Computed values

1. AlBNP (P3m1, No. 156), neutral boron vacancy defect (VB), 36 atoms/cell: PBE+D3(BJ) mean radial shift ⟨Δr⟩ of the defect's first neighbours (negative if inward) -0.069 Å, maximum change in position of a host atom 0.406 Å
2. ordered Mg₀.₅Zn₀.₅Se (112̄0) surface (R3m, No. 160), thickness t = 4.1 Å: HSE06@PBE calculated band gap 3.68 eV
3. oP10-CrB₄, sulfur incorporated on the boron sublattice (SB) (4-fold site), with 12.5% sulfur: TPSS average DOS within approximately ±0.4 eV of the Fermi level 0.311 states/eV per atom
4. Mg₂SiGeAs₄ (I4̄, No. 82): DFT (LDA) formation energy -0.27 eV per atom
5. gamma-CuI, bromine incorporated on the iodine sublattice (BrI), 1 out of 16: DFT-PBEsol substitutional energy -0.05 eV
6. CdMg3O4 (Amm2): MACE-MPA-0+D3(BJ) (machine-learned potential) mean atomic volume 13.5 Å³ per atom
7. ordered Ge₀.₅Si₂.₅N₄ (Pm, No. 6), neutral nitrogen vacancy defect (VN) (site 3 of 8), 28 atoms/cell: DFT-PBE (remark: doubtful) net spin magnetization integrated over the cell 0.498 Bohr magnetons, maximum local spin moment 0.071 Bohr magnetons
8. ZnGeCl6 (C2), sheet, 2 layers: rev-vdW-DF2 ionization potential (IP) 7.83 eV